Simulation summary

According to rev-vdW-DF2//r2SCAN+rVV10, a neutral Mg atom on Ga's site in H-terminated GaN(0001)-(2×2) with N adatoms (1.05 nm² cell) (remark: r2SCAN+rVV10 missed its lab check; includes a rearrangement of the surface; other bonds change too; the polar slab has an unscreened field) has a segregation energy from the fifth atomic layer to the top atomic layer (a covered site) (negative if favourable) of 0.04 eV.
According to rev-vdW-DF2//r2SCAN+rVV10, a neutral Al atom on Ga's site in GaN(0001) with adsorbed H (H on three top atoms in four, 1.05 nm² cell) (remark: r2SCAN+rVV10 missed its lab check) has a segregation energy from the fifth atomic layer to the top atomic layer (a covered site) (negative if favourable) of 0.57 eV, a segregation energy from the fifth atomic layer to the top atomic layer (a threefold site) (negative if favourable) of 0.36 eV and a seg. energy (5th → 3rd atomic plane, negative if the 3rd is preferred) of 0.01 eV.